Simulation summary

EAM (force field) gives orthorhombic Zr<sub>2</sub>Co<sub>2</sub>Cu (Immm) (remark: doubtful: it relaxed to a cell whose proportions differ from the given one's by over 8%) a cell volume per atom of 15.3 Å³/atom.

HSE06 predicts that cubic RhPt<sub>3</sub> (Pm-3m) ((001) in-plane biaxial strain of +2.4%) (remark: without LO-TO splitting) has a top zone-centre optical mode of 208 1/cm.

PBEsol predicts that orthorhombic CaGa<sub>2</sub>Se<sub>2</sub>Te<sub>2</sub> (Cccm) has a bulk modulus K of 34 GPa.

Experimentally, Ca2P2O7 (α, P21/c) has a static permittivity of 7.8 (ceramic, microwave frequency). PBEsol gives monoclinic Ca<sub>2</sub>P<sub>2</sub>O<sub>7</sub> (C2/m) a total (electronic + ionic) dielectric constant of 7.8.